When Pd$_{2}$SrP$_{2}$ (I4/mmm) (r2SCAN-relaxed structure) is calculated with r²SCAN with spin–orbit coupling + Boltzmann transport with a constant mean free path (remark: not checked against measurements), the transverse orbital magnetoresistance ratio averaged over three axes for field times mean free path of 100 T nm is 0.25 %, the transverse orbital magnetoresistance ratio averaged over three axes for field times mean free path of 1000 T nm is 14 %, the orbital Δρ/ρ (B ∥ I, three-axis average, Bℓ = 100 T nm) is 0.18 % and the orbital Δρ/ρ (B ∥ I, three-axis average, Bℓ = 1000 T nm) is 11 %.